First-principles data

Formula, System, Method, Remark, Voronoi atomic spin population ρ [electrons]
c-Si, "substitutional technetium impurity (Tc_Si), charge +1, spin 1, about Td symmetry, nucleus: Si with 4 Si at 2.35 to 2.37 Å, 3.89 Å from the atom with the most spin, mean of 12 alike", PBEsol on HSE06 geometries, not fully relaxed; another electronic state than HSE06's; not a gapped ground state in this method, 0.010
4H-SiC, "silicon vacancy complexed with fluorine at an interstitial site (V_Si–F_i), 4H polytype, charge 0, spin 3/2, on the hexagonal site of Si, about Cs symmetry, nucleus: Si with 4 C at 1.84 to 1.89 Å, 1.84 Å from the atom with the most spin, mean of 5 alike", PBEsol on HSE06 geometries, a state with opposed spins is lower; not HSE06's ground state, 0.014